DFT results

Calculations on SnGe [C2/m] (at 8 GPa) with PET-OMat-S (machine-learned potential) (remark: without LO-TO splitting) yield an ω<sub>max</sub>(Γ) of 299 cm⁻¹.
Calculations on CrSn<sub>4</sub> [No. 229] (on the lattice of CrAl4) with HISS yield a N(E) within ~0.2 eV of E<sub>F</sub> of 0.240 states/eV per atom, a spin polarisation in the vicinity of the Fermi level of 2.31 % and a largest atomic spin magnetic moment of 2.509 μ_B.